First-principles data

- Ni4Os3 (I4/mmm): DFT-r2SCAN calculated density 15.75 g/cm^3, energy above the lowest-energy combination of other phases 171 meV atom⁻¹, cohesive energy 5.97 eV per atom, total DOS at the Fermi energy 0.91 per eV per atom
- Nb2Co3Ge (P63/mmc): DFT-r2SCAN calculated density 8.82 g/cm^3, energy above the lowest-energy combination of other phases 53 meV atom⁻¹, cohesive energy 5.40 eV per atom, total DOS at the Fermi energy 0.63 per eV per atom
- Sc6C3Se2 (C2/m): DFT-r2SCAN calculated density 4.06 g/cm^3, energy above the lowest-energy combination of other phases -14 meV atom⁻¹, cohesive energy 5.91 eV per atom, total DOS at the Fermi energy 0.36 per eV per atom
- hexagonal Ti3Ir2In3 (P-62m, No. 189): DFT-r2SCAN calculated density 10.25 g/cm^3, energy above the lowest-energy combination of other phases -27 meV atom⁻¹, cohesive energy 5.05 eV per atom, total DOS at the Fermi energy 0.28 per eV per atom
- orthorhombic CrAs, no spin: r2SCAN+rVV10 calculated density 7.66 g/cm^3, cohesive energy 3.46 eV per atom, total DOS at the Fermi energy 0.752 per eV per atom; vs lab value: CrAs (B31 (MnP type), Pnma): density = 6.81 g/cm³
- orthorhombic Dy3GaO6 (Cmc2_1, No. 36): DFT-HSE06 calculated density 8.22 g/cm^3, energy above the lowest-energy combination of other phases 2 meV atom⁻¹
- tetragonal Pd4Cu (I4/mmm, No. 139): DFT-r2SCAN calculated density 11.37 g/cm^3, energy above the lowest-energy combination of other phases 4 meV atom⁻¹, cohesive energy 4.10 eV per atom, total DOS at the Fermi energy 1.29 per eV per atom
- monoclinic Pb7Ga16SnTe16Se16 (C2, No. 5): HSEsol calculated density 6.18 g/cm^3, energy above the lowest-energy combination of other phases 30 meV atom⁻¹